Computed values

WRu3O8 [C2/m], -1.5% biaxial strain in the (010) plane / PET-OMAD-S (machine-learned potential) / volume 10.5 Å³ per atom
TiHf2NbO8 [No. 47], biaxial ε_∥ = +1.2%, (100) plane / SevenNet-0 (machine-learned potential) / energy relative to the unstrained cell 3.084 meV/atom / mean in-plane stress, positive in tension 3.354 GPa
Hf3NbS8 [P2/m], +3% uniaxial strain along [010] / r2SCAN+rVV10 / calculated band gap 0.00 eV
Se [No. 12] / PW91 / mean Fermi velocity 5.661 10⁵ m/s